Zn2In2S5 [R3m, #160], bromine replacing sulfur (next to 1 Zn), 1 of 20 replaced
functional: r2SCAN+D4
energy of substitution: 0.75 eV